Simulation summary

BaCaMgBi2 (space group No. 36); r2SCAN+rVV10; rms displacement along one axis at 298 K (Ba): 0.120 Å; rms displacement along one axis at 298 K (Ca): 0.115 Å; rms displacement along one axis at 298 K (Mg): 0.118 Å; rms displacement along one axis at 298 K (Bi): 0.106 Å
BaPbGeO4 (space group No. 19); r2SCAN; rms displacement along one axis at 298 K (Ba): 0.095 Å; rms displacement along one axis at 298 K (Pb): 0.108 Å; rms displacement along one axis at 298 K (Ge): 0.084 Å; rms displacement along one axis at 298 K (O): 0.118 Å
K2NiF4-type Sr2MnO4; r2SCAN+U; rms displacement along one axis at 298 K (Sr): 0.070 Å; rms displacement along one axis at 298 K (Mn): 0.053 Å; rms displacement along one axis at 298 K (O): 0.078 Å
Ni3Cr2O8 (space group C2221); r2SCAN+U; rms displacement along one axis at 298 K (Ni): 0.069 Å; rms displacement along one axis at 298 K (Cr): 0.061 Å; rms displacement along one axis at 298 K (O): 0.078 Å
SrRh4Si3 (space group No. 123); r2SCAN; rms displacement along one axis at 298 K (Sr): 0.079 Å; rms displacement along one axis at 298 K (Rh): 0.067 Å; rms displacement along one axis at 298 K (Si): 0.076 Å
Ba3Te2S (space group P-3m1); r2SCAN+rVV10; rms displacement along one axis at 298 K (Ba): 0.107 Å; rms displacement along one axis at 298 K (Te): 0.108 Å; rms displacement along one axis at 298 K (S): 0.112 Å
La2CuTiS5 (space group Cmc21); r2SCAN; rms displacement along one axis at 298 K (La): 0.084 Å; rms displacement along one axis at 298 K (Cu): 0.106 Å; rms displacement along one axis at 298 K (Ti): 0.085 Å; rms displacement along one axis at 298 K (S): 0.085 Å
GeO (space group No. 29); r2SCAN+rVV10; rms displacement along one axis at 298 K (Ge): 0.104 Å; rms displacement along one axis at 298 K (O): 0.111 Å
δ-SrSiO3; r2SCAN; rms displacement along one axis at 298 K (Sr): 0.091 Å; rms displacement along one axis at 298 K (Si): 0.077 Å; rms displacement along one axis at 298 K (O): 0.096 Å
YMgScS4 (space group No. 74); r2SCAN; rms displacement along one axis at 298 K (Y): 0.095 Å; rms displacement along one axis at 298 K (Mg): 0.101 Å; rms displacement along one axis at 298 K (Sc): 0.094 Å; rms displacement along one axis at 298 K (S): 0.094 Å
MgMnTeO6 (space group P-31c); r2SCAN+U; rms displacement along one axis at 298 K (Mg): 0.079 Å; rms displacement along one axis at 298 K (Mn): 0.057 Å; rms displacement along one axis at 298 K (Te): 0.054 Å; rms displacement along one axis at 298 K (O): 0.071 Å
Ba3Ir2O9 (space group No. 167); r2SCAN; rms displacement along one axis at 298 K (Ba): 0.097 Å; rms displacement along one axis at 298 K (Ir): 0.076 Å; rms displacement along one axis at 298 K (O): 0.100 Å
MgPtSc2O6 (space group No. 148); r2SCAN; rms displacement along one axis at 298 K (Mg): 0.072 Å; rms displacement along one axis at 298 K (Pt): 0.052 Å; rms displacement along one axis at 298 K (Sc): 0.068 Å; rms displacement along one axis at 298 K (O): 0.073 Å
InIrSe3 (space group No. 12); r2SCAN; rms displacement along one axis at 298 K (In): 0.106 Å; rms displacement along one axis at 298 K (Ir): 0.073 Å; rms displacement along one axis at 298 K (Se): 0.087 Å
AgAl3As2Se2 (space group P-4m2); r2SCAN; rms displacement along one axis at 298 K (Ag): 0.177 Å; rms displacement along one axis at 298 K (Al): 0.097 Å; rms displacement along one axis at 298 K (As): 0.089 Å; rms displacement along one axis at 298 K (Se): 0.111 Å
Ca2TiO4 (space group No. 62); r2SCAN; rms displacement along one axis at 298 K (Ca): 0.084 Å; rms displacement along one axis at 298 K (Ti): 0.072 Å; rms displacement along one axis at 298 K (O): 0.088 Å
ordered Hf0.5Ti0.5N (space group No. 123); r2SCAN; rms displacement along one axis at 298 K (Hf): 0.049 Å; rms displacement along one axis at 298 K (Ti): 0.073 Å; rms displacement along one axis at 298 K (N): 0.061 Å
RbCd(CO3)F (space group No. 188); r2SCAN; rms displacement along one axis at 298 K (Rb): 0.127 Å; rms displacement along one axis at 298 K (Cd): 0.110 Å; rms displacement along one axis at 298 K (C): 0.099 Å; rms displacement along one axis at 298 K (O): 0.127 Å; rms displacement along one axis at 298 K (F): 0.156 Å
BiNiTaO6 (space group P42nm); r2SCAN+U; rms displacement along one axis at 298 K (Bi): 0.062 Å; rms displacement along one axis at 298 K (Ni): 0.067 Å; rms displacement along one axis at 298 K (Ta): 0.064 Å; rms displacement along one axis at 298 K (O): 0.080 Å
ordered Mg0.75Cd0.25Te (space group No. 215); r2SCAN+rVV10; rms displacement along one axis at 298 K (Mg): 0.146 Å; rms displacement along one axis at 298 K (Cd): 0.153 Å; rms displacement along one axis at 298 K (Te): 0.134 Å
Fe2CoGe (space group No. 216); r2SCAN; rms displacement along one axis at 298 K (Fe): 0.066 Å; rms displacement along one axis at 298 K (Co): 0.069 Å; rms displacement along one axis at 298 K (Ge): 0.070 Å
Ba3Fe2WO9 (space group P63mc); r2SCAN+U; rms displacement along one axis at 298 K (Ba): 0.082 Å; rms displacement along one axis at 298 K (Fe): 0.069 Å; rms displacement along one axis at 298 K (W): 0.061 Å; rms displacement along one axis at 298 K (O): 0.090 Å
Bi3SbTe6 (space group R-3m); r2SCAN+rVV10; rms displacement along one axis at 298 K (Bi): 0.126 Å; rms displacement along one axis at 298 K (Sb): 0.130 Å; rms displacement along one axis at 298 K (Te): 0.116 Å
ZnGa2GeN4 (space group No. 121); r2SCAN; rms displacement along one axis at 298 K (Zn): 0.068 Å; rms displacement along one axis at 298 K (Ga): 0.059 Å; rms displacement along one axis at 298 K (Ge): 0.054 Å; rms displacement along one axis at 298 K (N): 0.063 Å
Al2GeTe (space group No. 122); r2SCAN+rVV10; rms displacement along one axis at 298 K (Al): 0.107 Å; rms displacement along one axis at 298 K (Ge): 0.100 Å; rms displacement along one axis at 298 K (Te): 0.096 Å
Hf2N2Se (space group No. 194); r2SCAN; rms displacement along one axis at 298 K (Hf): 0.057 Å; rms displacement along one axis at 298 K (N): 0.067 Å; rms displacement along one axis at 298 K (Se): 0.067 Å
orthorhombic MnCoGe; r2SCAN; rms displacement along one axis at 298 K (Mn): 0.084 Å; rms displacement along one axis at 298 K (Co): 0.072 Å; rms displacement along one axis at 298 K (Ge): 0.074 Å
ScVO4 (space group No. 63); r2SCAN; rms displacement along one axis at 298 K (Sc): 0.079 Å; rms displacement along one axis at 298 K (V): 0.071 Å; rms displacement along one axis at 298 K (O): 0.092 Å
Ba2GeS4 (space group No. 62); r2SCAN+rVV10; rms displacement along one axis at 298 K (Ba): 0.136 Å; rms displacement along one axis at 298 K (Ge): 0.100 Å; rms displacement along one axis at 298 K (S): 0.142 Å
YGeF7 (space group No. 4); r2SCAN; rms displacement along one axis at 298 K (Y): 0.072 Å; rms displacement along one axis at 298 K (Ge): 0.070 Å; rms displacement along one axis at 298 K (F): 0.119 Å
cubic YOF (space group F-43m); r2SCAN; rms displacement along one axis at 298 K (Y): 0.063 Å; rms displacement along one axis at 298 K (O): 0.075 Å; rms displacement along one axis at 298 K (F): 0.078 Å
PbTi2O6 (space group No. 12); r2SCAN; rms displacement along one axis at 298 K (Pb): 0.074 Å; rms displacement along one axis at 298 K (Ti): 0.067 Å; rms displacement along one axis at 298 K (O): 0.084 Å